wurtzite AsIn by r2SCAN+rVV10 -> hole mass (in the ab plane) 0.57 m_e, hole mass (along c) 0.84 m_e [lab value: AsIn (F-43m): hole mass 0.41 m_e (mean value), hole mass 0.41 m_e (298 K)]
monoclinic Cs₂AgVCl₆ (cesium silver vanadium chloride) in C2/m, no. 12 by r2SCAN+U+rVV10 -> hole mass (along b) 7.0 m_e, hole mass (along a) 14 m_e
beta-OPPrZn by DFT (r2SCAN) -> hole mass (in the ab plane) 0.35 m_e, hole mass (along c) 4.4 m_e
monoclinic BaCuCl₃ (barium copper chloride) in P2₁/c, no. 14 by r2SCAN+rVV10 -> hole mass (along b) 8.6 m_e, hole mass (at 15° from c) 13 m_e, hole mass (at 15° from the normal to the bc plane) 26 m_e
monoclinic NaSrAuSe₂ (sodium strontium gold selenide) in P2/c, no. 13 by r2SCAN+rVV10 -> hole mass (at 16° from [10−1]) 0.55 m_e, hole mass (at 20° from the normal to the bc plane) 0.74 m_e, hole mass (along b) 1.1 m_e
Rb2PbP4O12 in I-4 by DFT (r2SCAN) -> hole mass (in the ab plane) 2.0 m_e, hole mass (along c) 1.5 m_e
monoclinic AgFrN₂O₆ in C2/m, no. 12 by DFT (r2SCAN) -> hole mass (along c) 3.6 m_e, hole mass (along b) 16 m_e
monoclinic Na₃DyI₆ (sodium dysprosium iodide) in C2, no. 5 by r2SCAN+rVV10 -> hole mass (at 3° from the normal to the ab plane) 0.94 m_e, hole mass (at 3° from a) 2.4 m_e, hole mass (along b) 3.3 m_e